First-principles data

## MgZnZr2O6 (R3, no. 146)
MACE-MPA-0 (machine-learned potential) results
lowest optical phonon frequency at Γ (imaginary shown as negative): 75.57 cm^-1